Computed values

InGa₂AlP₄ (Amm2, orthorhombic) by PBEsol -> direction-averaged hole mass mh (harmonic mean) 0.239 m0
BiSbBr₆ (C2, monoclinic) by PBE+D3(BJ) -> direction-averaged hole mass mh (harmonic mean) 2.070 m0, Voigt–Reuss–Hill shear modulus 5.64 GPa, VRH Young's modulus 14.48 GPa, highest Gamma-point phonon wavenumber of the calculated cell 179.7 cm⁻¹, BiBr₃–SbBr₃ mixing energy (C2/m endmembers as reference) 0.188 meV atom⁻¹, Poisson's ratio (Voigt–Reuss–Hill average) 0.284
ScSb₃Se₂Te₄ (Pm, monoclinic), atomically thin sheet, 1-layer by PBE+D3(BJ) -> direction-averaged hole mass mh (harmonic mean) 0.713 m0
SnSSe (Cm, monoclinic) by PBE+D3(BJ) (remark: doubtful) -> direction-averaged hole mass mh (harmonic mean) 0.907 m0
Lu₂GaAlO₆ (C2/m, monoclinic) by PBE -> direction-averaged hole mass mh (harmonic mean) 2.598 m0
Cu6BrCl5 (P31m) by LDA -> direction-averaged hole mass mh (harmonic mean) 0.891 m0, Voigt–Reuss–Hill shear modulus 9.36 GPa, VRH Young's modulus 26.88 GPa, highest Gamma-point phonon wavenumber of the calculated cell 288.9 cm⁻¹, CuCl–CuBr mixing energy (P63mc endmembers as reference) 1.362 meV atom⁻¹, Poisson's ratio (Voigt–Reuss–Hill average) 0.435
In₂AlP₂As (Cm, monoclinic) by revPBE+D3(BJ) -> direction-averaged hole mass mh (harmonic mean) 0.188 m0
ordered In₀.₅Ga₀.₅Se (P3̄m1, trigonal) by r2SCAN+D3(BJ) -> direction-averaged hole mass mh (harmonic mean) 0.221 m0
MgZn₅O₆ (P3m1, trigonal) by AM05 -> direction-averaged hole mass mh (harmonic mean) 0.637 m0
K₂Na₂H₄Se₃S (Cm, monoclinic) by PBEsol -> direction-averaged hole mass mh (harmonic mean) 0.789 m0
Cd₃ZnTe₃Se (R3m, rhombohedral) by PBE -> direction-averaged hole mass mh (harmonic mean) 0.178 m0, Voigt–Reuss–Hill shear modulus 15.38 GPa, VRH Young's modulus 40.82 GPa, highest Gamma-point phonon wavenumber of the calculated cell 165.1 cm⁻¹, Cd₃ZnSe₄–Cd₃ZnTe₄ mixing energy (P4̄3m endmembers as reference) 10.74 meV atom⁻¹, Poisson's ratio (Voigt–Reuss–Hill average) 0.327
SnPbGe₆S₃Se₅, atomically thin sheet by PBE -> direction-averaged hole mass mh (harmonic mean) 0.392 m0, mixing energy relative to isostructural Sn₂Ge₆S₃Se₅ and Pb₂Ge₆S₃Se₅ sheets 0.018 meV atom⁻¹
Sb2SSeTe (Pm), sheet, 1 layer by PBE+D3(BJ) -> direction-averaged hole mass mh (harmonic mean) 0.531 m0
Sc₆YGaN₈ (P1̄, triclinic) by PBEsol (remark: doubtful: it relaxed to a cell whose proportions differ from the given one's by over 8%) -> direction-averaged hole mass mh (harmonic mean) 0.358 m0, Sc₃YN₄–Sc₃GaN₄ mixing energy (C2/m endmembers as reference) 19.52 meV atom⁻¹
InAlS₃ (R3c, rhombohedral) by PBE -> direction-averaged hole mass mh (harmonic mean) 0.669 m0
CsPbBr₂Cl (P4/mmm, tetragonal) by PW91 -> direction-averaged hole mass mh (harmonic mean) 0.180 m0